First-principles data

We ran HSE06 hybrid DFT on NiRu6Al (space group P4/mmm, No. 123) (on the lattice of NiCu6Al) and found that its electronic DOS in a window of about ±0.2 eV centered on the Fermi energy is 0.859 states/eV per atom.
We ran rMS-RPBEl on Zr2MoGe2 (space group P4/mbm, No. 127) (on the lattice of Ti2MoGe2) and found that its electronic DOS in a window of about ±0.2 eV centered on the Fermi energy is 0.276 states/eV per atom.